Simulation summary

Crystal, Symmetry, Method, Average electron effective mass [m_0]
C8H9I3O2Te, #2, r²SCAN+rVV10, 1.70
Tl5I2Br3, #12, r²SCAN+rVV10, 0.30
Cd2TeO5, #15, r2SCAN meta-GGA, 0.23
W4Mn4La3Sr5O24, #1, r²SCAN+U, 1.70
ZrK2As2, #72, r²SCAN+rVV10, 1.90
AuBiO3, #57, r2SCAN meta-GGA, 0.96
UAg2Tl2Se4, #12, r²SCAN+rVV10, 3.60
1T-vanadium disulfide, -, HSE06 hybrid DFT, 0.40
Sc2GeO5, #15, r2SCAN meta-GGA, 1.30
LaSeO3F, #2, r2SCAN meta-GGA, 2.10
Ca2RbCs2Cl7, #139, r²SCAN+rVV10, 0.46
YSBr, #59, r²SCAN+rVV10, 0.93
HgMn(SeCN)4, I-4, r2SCAN meta-GGA, 1.70
C18H16O5S, #2, r²SCAN+rVV10, 7.60
OsTc2O8, P-3m1, r²SCAN+rVV10, 0.87
cavoite (V3CaO7), -, r²SCAN+U, 13.00